When La₂Ni₄CoSi₃ in #115 is calculated with SevenNet-l3i5 (machine-learned potential), the formation energy from the elements is -0.63 eV per atom. When Ca2Si3O8 in C2/m is calculated with HSE06 hybrid DFT, the formation energy from the elements is -2.96 eV per atom. We ran PET-OMat-S (machine-learned potential) on Ti₈V₃CrIr₄ in #221 and found that its formation energy from the elements is -0.55 eV per atom. We ran PET-OMat-S (machine-learned potential) on Sc4Pd3In in R-3m and found that its formation energy from the elements is -0.77 eV per atom. When Sc₃Te₄ in #220 is calculated with HSE06 hybrid DFT (remark: doubtful: it includes the strain energy of another functional's geometry), the formation energy from the elements is -1.20 eV per atom. We ran PET-MAD-S 1.6+D3(BJ) (machine-learned potential) on C₅H₅Br₃GaN in #14 and found that its formation energy from the elements is -0.38 eV per atom. When AgCu₅ in #155 is calculated with optB88-vdW (remark: doubtful: it includes the strain energy of another functional's geometry), the formation energy from the elements is 0.08 eV per atom. When RuCu in #221 is calculated with RPA@PBEsol (remark: doubtful: it includes the strain energy of another functional's geometry), the formation energy from the elements is 0.43 eV per atom.